amorphous In-Ga oxide (In:Ga = 1:1), O atom (bonded to 3 In and 1 Ga; to 2 In and 1 Ga without the defect; 3.78 Å from the defect) at an O vacancy (charge +2; the missing O was bonded to 3 In and 1 Ga; nearest metals In at 2.3 Å, Ga at 2.4 Å, In at 2.6 Å, In at 2.8 Å and In at 3.8 Å)
functional: HSE06 on r²SCAN geometries
remark: such values missed their lab check; a learned potential made the glass
nuclear quadrupole coupling constant C_Q of ¹⁷O: -3.22 MHz

amorphous In-Ga-Zn oxide (In:Ga:Zn = 2:1:3), O atom (bonded to 2 In and 1 Ga at 1.85 to 2.15 Å), defect-free, quenched sample 3
functional: r2SCAN
remark: such values missed their lab check; a learned potential made the glass
nuclear quadrupole coupling constant C_Q of ¹⁷O: 4.19 MHz
electric-field-gradient (EFG) asymmetry η: 0.49

amorphous gallium zinc oxide with an atomic Ga:Zn ratio of 1:5, O atom (bonded to 4 Zn; 3.78 Å from the defect) (the higher in coupling of 2 such) at interstitial H (charge -1; as a hydroxyl; nearest metals Zn at 2.3 Å, Zn at 2.4 Å, Zn at 2.6 Å, Ga at 2.6 Å and Zn at 2.6 Å)
functional: HSE06 on r²SCAN geometries
remark: such values missed their lab check; a learned potential made the glass; metals trap two of the electrons, and in HSE06 such forms are almost never as stable as charge +1; includes a lasting rearrangement of the glass
nuclear quadrupole coupling constant C_Q of ¹⁷O: 2.27 MHz

amorphous oxide with a metal composition of In:Ga:Zn = 1:3:2, O atom (bonded to 2 Ga and 1 Zn; 3.97 Å from the defect) at interstitial H (charge -1; as a hydroxyl; nearest metals Zn at 2.7 Å, Ga at 2.7 Å, Ga at 2.9 Å, In at 2.9 Å and Ga at 3.2 Å)
functional: r2SCAN
remark: such values missed their lab check; a learned potential made the glass; metals trap two of the electrons, and in HSE06 such forms are almost never as stable as charge +1
nuclear quadrupole coupling constant C_Q of ¹⁷O: 4.65 MHz
electric-field-gradient (EFG) asymmetry η: 0.65

amorphous Ga-Zn oxide (Ga:Zn = 5:1), O atom (bonded to 3 Ga; 2.65 Å from the defect) at an O vacancy (charge 0; the missing O was bonded to 3 Ga; nearest metals Ga at 1.3 Å, Ga at 1.4 Å, Ga at 3.0 Å, Ga at 3.2 Å and Ga at 3.5 Å)
functional: r2SCAN
remark: such values missed their lab check; a learned potential made the glass; includes a lasting rearrangement of the glass
nuclear quadrupole coupling constant C_Q of ¹⁷O: 4.94 MHz
electric-field-gradient (EFG) asymmetry η: 0.43

amorphous oxide with a metal composition of In:Ga:Zn = 1:1:4, O atom (bonded to 2 In and 2 Zn; 3.78 Å from the defect) at interstitial H (charge +1; as a hydroxyl; nearest metals Zn at 2.4 Å, Zn at 2.4 Å, Zn at 2.5 Å, Zn at 2.7 Å and In at 2.7 Å)
functional: HSE06 on r²SCAN geometries
remark: such values missed their lab check; a learned potential made the glass
nuclear quadrupole coupling constant C_Q of ¹⁷O: -3.11 MHz

amorphous oxide with a metal composition of In:Ga:Zn = 4:1:1, O atom (bonded to 3 In; to 4 In without the defect; 3.34 Å from the defect) at two interstitial H from a split H2 (charge 0; as one H on metal and a hydroxyl; the metals nearest to either H are In at 1.8 Å, In at 2.6 Å, In at 2.6 Å, In at 2.6 Å and In at 2.7 Å)
functional: r2SCAN
remark: such values missed their lab check; a learned potential made the glass
nuclear quadrupole coupling constant C_Q of ¹⁷O: 2.51 MHz
electric-field-gradient (EFG) asymmetry η: 0.73

amorphous gallium zinc oxide with an atomic Ga:Zn ratio of 2:1, O atom (neighbours Ga at 1.90 Å (which has 4 O), Ga at 1.91 Å (4 O), Ga at 1.93 Å (4 O); 2.78 Å from the defect) at an O vacancy (charge 0; the missing O was bonded to 2 Ga and 1 Zn; nearest metals Ga at 1.7 Å, Zn at 1.7 Å, Ga at 2.4 Å, Ga at 3.2 Å and Ga at 3.5 Å)
functional: LAK on r²SCAN geometries
remark: such values missed their lab check; a learned potential made the glass
nuclear quadrupole coupling constant C_Q of ¹⁷O: 5.89 MHz
electric-field-gradient (EFG) asymmetry η: 0.18